Calculated properties

first transition state in the aqueous oxidation of the Si-Si bond of SiH2(OH)-SiH2CH3 (a cluster model of carbon-doped silicon) by H2O2, 3 further explicit waters, etchant at 1 mol/L, multistep oxidation; at this point: Si-O forms and 2 H transfers
functional: B3LYP-D4/C-PCM
length of the Si–Si bond to the leaving group: 2.366 Å
absolute value of the imaginary frequency: 419 cm⁻¹
Si···O distance for the bond being formed: 1.907 Å
∠(incoming group···central atom–leaving group): 86 degrees

Ir (space group Fm-3m), I trapped at a vacancy, I next to 12 Ir, including the vacancy's formation, I taken from I2 gas
functional: r2SCAN+rVV10 on rescaled r2SCAN geometries
remark: not checked against measurements
E_sol (no ZPE): 4.62 eV
solution energy including r2SCAN zero-point energy: 4.63 eV

quartz (SiO₂) (space group #154), Cu substituting for Si (Cu_Si), charge -1, spin 1, about C2 symmetry, nucleus: Si with 4 O at 1.60 to 1.62 Å, 5.91 Å from the atom with the most spin, mean of 2 alike
functional: DD-PBE0 on HSE06 geometries
remark: the isotropic part lacks core polarization
isotropic ²⁹Si hyperfine parameter A_iso: -0.51 MHz
axial spin-dipolar term b of the ²⁹Si A-tensor (A∥ = a_iso + 2b): -0.13 MHz

amorphous InGaZnO4 of low density (5.24 g/cm³), O atom (bonded to 1 In and 2 Ga; 3.26 Å from the defect) at an O vacancy (charge +2; the missing O was bonded to 2 Ga and 2 Zn; nearest metals Zn at 1.8 Å, Zn at 2.5 Å, Ga at 2.5 Å, Ga at 2.6 Å and Zn at 3.5 Å)
functional: LAK on r2SCAN geometries
remark: such values missed their lab check; a learned potential made the glass; includes a lasting rearrangement of the glass
C_Q(¹⁷O): 5.10 MHz

CH2CHCHC adsorbed on Ru(10-11)
functional: rev-vdW-DF2
net Bader charge of the adsorbate: -0.80 e
work function change upon adsorption at one adsorbate per 0.93 nm²: -0.67 eV
upper end of the adsorbate's harmonic vibrational spectrum: 3079 cm⁻¹

diamond cubic Si (space group #227), Cu substitutional (Cu_Si), charge +1, spin 1, about C3v symmetry, nucleus: Si with 4 Si at 2.35 to 2.38 Å, 5.87 Å from the atom with the most spin, mean of 3 alike
functional: r2SCAN on HSE06 geometries
remark: the ground state is unsure; the isotropic part lacks core polarization
isotropic ²⁹Si hyperfine parameter A_iso: -5.97 MHz
axial spin-dipolar term b of the ²⁹Si A-tensor (A∥ = a_iso + 2b): -1.70 MHz

4H-SiC, defect pair of a C-on-Si antisite and O substituting for C (C_Si–O_C), 4H polytype, charge +2, on the Si site with 4 C at 1.88 to 1.89 Å and the C site with 4 Si at 1.88 to 1.90 Å, atom: C with 3 C at 1.52 to 1.53 Å, part of the defect
functional: r2SCAN ΔSCF
remark: such values missed their lab check; less sure, as charge may have moved towards the hole
C 1s XPS chemical shift vs. the mean of all carbon sites in the defect-free crystal: 4.00 eV
final-state term of the C 1s CLS (referenced to the mean of all C sites in the defect-free bulk): -0.63 eV

one H atom captured in an O vacancy in a-InGaZnO_x (In:Ga:Zn = 2:3:1), charge state +1, H bonded to Ga (1.69 Å) and In (1.94 Å), closest O 2.55 Å away from H
functional: r²SCAN
remark: a learned potential made the glass; this method's wavenumbers just missed their lab check
highest-frequency H vibrational mode (harmonic): 1576 cm⁻¹
QTAIM charge of H: -0.46 e

the reaction SiHN(C(CH3)(NCH3))(CH3)* → Me-amd* + SiH* on Si-terminated NiSi2(111), Me-amd: N,N'-dimethylacetamidinate
functional: harmonic transition-state theory on r2SCAN+rVV10//rev-vdW-DF2
remark: the same calculation in rev-vdW-DF2 missed its lab check on barriers; the barrier may be too low, as DFT didn't follow the whole path
log₁₀ of the forward rate constant kf (s⁻¹) at 200 °C: 5.4
log₁₀ of the forward rate constant kf (s⁻¹) at 300 °C: 6.9
log₁₀ of the forward rate constant kf (s⁻¹) at 400 °C: 7.9
log10 of the reverse rate constant in s⁻¹ at 300 °C, per site at unit coverages: 7.0

breakdown of CH₂CH already adsorbed on copper (111) into CH₂* and CH*
functional: optB88-vdW//rev-vdW-DF2
remark: the same calculation in rev-vdW-DF2 missed its lab check
activation barrier relative to the adsorbed reactant: 1.68 eV

one W atom on free-standing pristine monolayer 1H-WS2, where it lands, in a periodic sheet of 81 atoms
functional: r2SCAN+rVV10
E_HOMO vs. vacuum level on the side with the atom: -4.78 eV
LUMO level, with the atom-side vacuum level as zero: -4.09 eV

freestanding (111)-oriented film of cubic HfO₂ (P4̄3m, 5 cation layers thick), in-plane lattice relaxed, with areas as cut, bare, held to its symmetry
functional: r2SCAN+rVV10
remark: not checked against measurements; keeps its phase only while its symmetry is held
surface energy (mean of both faces): 1.31 J m-2
energy difference E − Em (m: bulk monoclinic P21/c phase): 514.1 meV per cation
absolute value of the vacuum-level discontinuity across the film: 0.59 eV

Cl-covered Al₃Ta(110) surface with Al termination (atomic Cl adlayer), 1.4 nm² surface supercell
functional: rev-vdW-DF2
work function at a coverage of 0.7 per nm²: 4.26 eV
q_Bader per adsorbate (average, 0.7 nm⁻²): -0.88 e
work function at a coverage of 2.9 per nm²: 4.80 eV
q_Bader per adsorbate (average, 2.9 nm⁻²): -0.87 e
work function at a coverage of 4.3 per nm²: 5.03 eV
q_Bader per adsorbate (average, 4.3 nm⁻²): -0.86 e

HfZrO4 (space group Pc), C on O's site next to Si on Hf's site, polar orthorhombic phase, Hf and Zr in alternate (001) planes, charge -2, on the O site with 2 Hf at 2.13 to 2.25 Å and 2 Zr at 2.13 to 2.26 Å, atom: C with 1 Si at 1.82 Å, 2 Zr at 2.17 to 2.25 Å and 1 Hf at 2.29 Å, part of the defect
functional: PBEsol ΔSCF on r2SCAN geometries
remark: such values missed their lab check
ΔEB(C 1s) relative to C_O (q = -2): 0.58 eV

amorphous Si₄₄N₆₂H₂₆ (a model of SiN:H at 20 at.% H concentration), reaction Si-H + NH3 → Si-NH2 + H2 of one molecule with one Si-H bond, at one bond of length 1.48 Å chosen for a low saddle-point energy, nearest-neighbour distances of the attacked Si 1.48 Å (H) and 1.72, 1.73, 1.75 Å (N), leaving H coordinated to 1 Si
functional: PBE0-D3(BJ) on r2SCAN+rVV10 geometries
remark: the same calculation in r2SCAN+rVV10 missed its lab check on reaction energies; the glass is a bond-switching model
reaction energy (relative to the gas-phase molecule and pristine glass, by-product in the gas phase, negative if exothermic): -0.73 eV

GaP (space group #216), APB on (110), translated parallel to the fault from the ideal position, 2×10²⁰ valence-band holes per cm³
functional: HSE06 on r2SCAN geometries
remark: not checked against measurements; the cell has little or no gap
planar fault energy: 554 mJ/m²

hydroxylated monoclinic ZrO2(-111), with 4.5 bridging OH per nm², reaction O-H* + Zr(NEtMe)4 → O-Zr(NEtMe)3* + HNEtMe (first ligand exchange), 1.33 nm² cell
functional: ωB97M-V//r2SCAN+rVV10
remark: r2SCAN+rVV10 missed its lab check on barriers; crowded by its periodic images
barrier height referenced to the adsorbed state: 0.53 eV
relative energy of the transition state (zero = separated reactants): -2.14 eV
Ea,rev (from adsorbed products): 1.15 eV

bare Mo(110), reaction Mo(cht)(CO)3 → Mo(cht)(CO)3* (between the inhibitors; Mo(cht)(CO)3 = tricarbonyl(cycloheptatriene)molybdenum) at a full inhibitor layer of (dimethylamino)trimethylsilane (bound by SiMe3(NMe2) → SiC5H14N* + ½ H2; 2.0 per nm²), 1.54 nm² cell
functional: r2SCAN+rVV10
remark: not checked against measurements; the inhibitors move aside, over an unknown barrier
reaction energy from the separated reactants to the adsorbed products: -4.75 eV

amorphous mixed oxide of indium, gallium and zinc in the atomic proportions 4:1:1, O atom (bonded to 2 In and 1 Ga; 3.71 Å from the defect) at an O vacancy holding two H (charge +2; as one H on metal and a hydroxyl; the missing O was bonded to 3 In and 1 Zn; nearest metals Zn at 1.9 Å, In at 2.1 Å, In at 2.2 Å, In at 2.4 Å and In at 3.6 Å)
functional: LAK on r2SCAN geometries
remark: such values missed their lab check; a learned potential made the glass
C_Q(¹⁷O): 4.52 MHz

gas-phase dissociation BH3(OMe2) → BH3 + Me2O
functional: r2SCAN-D4//ωB97X-D3(BJ)
remark: not checked against measurements
0 K bond dissociation energy: 0.83 eV

a-Si₃N₄ surface bearing 4.3 NH₂ groups and 4.3 NH groups per nm², MoO2Cl2 adsorbed on a full inhibitor layer of 1,2,4-triazole (bound by triazole + NH2* → C2H2N3* + NH3; 3.4 per nm²), 1.16 nm² surface unit cell
functional: rev-vdW-DF2//r2SCAN+rVV10
remark: not checked against measurements; one patch of a glass that a learned potential made; the slab has a lower form
E_ads of the molecule (negative = bound): -1.09 eV

wurtzite Al0.67Sc0.33N with Ga on 16.7% of the cation sites, stress-free, one quasi-random Al24Sc16Ga8N48 cell, single domain
functional: r2SCAN+rVV10
clamped-ion e33: -0.61 C m⁻²
e33, ionic part: 2.94 C m⁻²
C33 at fixed internal atomic coordinates: 364 GPa

Ti on In's site with added H near the interface of amorphous Al2O3 on bixbyite In2O3(001), 3.7 Å into the bixbyite In2O3 from interface 1
functional: HSE06
remark: one site in one model; shallow levels aren't counted
stable charge state across the band gap of bixbyite In₂O₃: 2 e

dissociative ionization channel e⁻ + Si(NSi₂H₆) → NSi₂H₆⁺ + Si + 2e⁻ (gas phase, rearranged cation)
functional: ωB97M-V//ωB97X-D3(BJ)
remark: not checked against measurements
thermodynamic threshold (T = 0 K): 10.26 eV